With DFT (r2SCAN), we obtain for NbVAl2Si2 (space group C2, No. 5) a compression modulus of 144 GPa.

Calculations on Fe2RhPt2Al (space group P2/m, No. 10) with DFT (r2SCAN) yield a compression modulus of 209 GPa.

With DFT (r2SCAN), we obtain for CsRb5BaBi4Zr4O18 (space group P3m1, No. 156) a compression modulus of 57 GPa.

Calculations on Hg3TeS2 (space group Cc, No. 9) with r2SCAN+rVV10 yield a compression modulus of 54 GPa.